First-principles data

Formula  Symmetry  Case  Functional  Film thickness t between the outermost non-hydrogen atom centers [Å]  Minimum interatomic distance excluding H atoms [Å]
GeSi3  Pmmn  (100) surface, 9.7 Å film, hydrogen-capped  hybrid DFT (HSE06)  7.771  2.341